First-principles data

Ag3 K1 Se4 Sn1 (P-43m, cubic) by PBEsol+SOC -> c11 29.31 GPa, c12 23.07 GPa, c44 -5.20 GPa
Ga1 P1 Zr2 (R-3m, rhombohedral) by HSE06 hybrid DFT -> E_f -1.0 eV per atom
Bi1 Ti2 (I4/mmm, tetragonal), +3% biaxial strain parallel to (100) by TPSS -> D(E) averaged from about 0.2 eV below to about 0.2 eV above E_F 1.260 states/eV per atom
Ag2 Y1 Zr1 (Amm2, orthorhombic) by r2SCAN+SOC (remark: doubtful: it includes the strain energy of another functional's geometry) -> E_f -0.1 eV per atom
C5 Si4 Zr1 (I-4, tetragonal) by GFN1-xTB (tight binding) -> volume per atom 12 A^3/atom
Ga1 Pd1 Pt2 (Fmmm, orthorhombic) by HSE06 hybrid DFT (remark: doubtful: it includes the strain energy of another functional's geometry) -> E_f -0.6 eV per atom
K2HfTaO6 (Fm-3m) by GGA-PBEsol (remark: doubtful) -> e-ph coupling constant 0.119, electronic mean free path at T = 300 K 6.766 nm
Bi1 In5 Sb2 Sn1 Te1 (P1, triclinic) by optB86b-vdW -> calculated electronic band gap 0.0 eV
Ag1 Al3 Zr4 (Pmmm, orthorhombic) by TPSS -> calculated electronic band gap 0.0 eV
Zr6WPt (I4/mmm) by r2SCAN meta-GGA -> unit-cell edge length a 4.712 Å, c lattice constant 14.95 Å, density ρ 9.270 g/cm³, average nearest-neighbor distance ⟨d_NN⟩ 2.928 Å, shortest Zr nearest-neighbour distance 2.878 Å, longest Zr–neighbour distance in the first coordination sphere 3.842 Å
Ir1 Rh1 W2 (Cmmm, orthorhombic) by r2SCAN meta-GGA -> bulk modulus B 339 GPa
Ag1 Ga1 Hg2 S1 Se3 (Cm, monoclinic) by r2SCAN+rVV10 -> E_f -0.4 eV per atom
Cd1 Pb3 Se4 (C2/m, monoclinic), -1.5% biaxial strain parallel to (010) by GGA-PBEsol (remark: doubtful) -> static ε_r 83
Cs2Rb2OI2 (I4/mmm) by GGA-PBEsol -> G_H 4.68 GPa, Hill-averaged Young's modulus 12.37 GPa, c11 25.59 GPa, c12 6.91 GPa, c13 4.81 GPa, c33 20.83 GPa
PtCuPSe2 (Cmc21), on the lattice of PtCuPS2 by WC -> calculated electronic band gap 0.0 eV
Cu4Pt (C2/m) by r2SCAN meta-GGA -> mean distance between the platinum site and the 12 closest atoms 2.603 Å
In1 Lu2 N5 Sc2 (R3m, rhombohedral) by HSE06 hybrid DFT -> calculated E_g^dir 2.318 eV
Cs2RbMg3H9 (R-3m) by WC -> volume per atom 16 A^3/atom
Cl3 Li7 O2 (I4/mmm, tetragonal), at the lattice parameters of Li7O2Br3 by DD-RSH-CAM -> calculated E_g^dir 8.442 eV
BeMg3TeS3 (R3m) by HSE06 hybrid DFT (remark: without LO-TO splitting) -> highest-frequency Γ mode without LO–TO splitting 482 cm⁻¹
Cl3 Si1 (R-3, rhombohedral), at 4 GPa by HSE06+D3 -> volume per atom 24 A^3/atom
RbTlInNbTe4 (I222) by r2SCAN meta-GGA -> frequency of the lowest Γ-point optical mode (negative values denote imaginary frequencies) 20.10 cm⁻¹, one-third of the trace of the high-frequency dielectric tensor 8.435, long-wavelength refractive index n_∞ averaged over polarisation directions 2.904
Ca2 O6 Sr1 W1 (C2/m, monoclinic) by GGA-PBEsol (remark: doubtful) -> hole effective mass (harmonic mean over directions) 2.765 mₑ
Zn3SeTe2 (Pmm2) by HSE06 hybrid DFT -> calculated electronic band gap 1.9 eV
C1 N2 Ti1 W2 (Amm2, orthorhombic) by rMS-RPBEl -> D(E) averaged from about 0.2 eV below to about 0.2 eV above E_F 0.058 states/eV per atom
ordered Hf1.5Zr0.5Rh (P4/mmm, tetragonal) by HSE06 hybrid DFT -> D(E) averaged from about 0.2 eV below to about 0.2 eV above E_F 0.605 states/eV per atom
B3 V1 (R-3m, rhombohedral) by vdW-DF3-opt2 -> volume per atom 8 A^3/atom
ordered In0.8Ga0.2N (R3m, rhombohedral) by r2SCAN meta-GGA -> volume per atom 15 A^3/atom
Ba4H4IBr3 (I4mm) by PET-MAD-S 1.6 (machine-learned potential) -> volume per atom 26 A^3/atom
Al1 P1 (P42/mnm, tetragonal), +3% biaxial strain parallel to (100) by SG4 -> volume per atom 22 A^3/atom
Ca1 Pb2 Sn1 Te4 (P4/mmm, tetragonal) by MACE-MPA-0 (machine-learned potential) -> E_f -0.7 eV per atom
Ba2 Bi1 Nb1 O6 (C2/m, monoclinic) by GGA-PBEsol -> static ε_r 142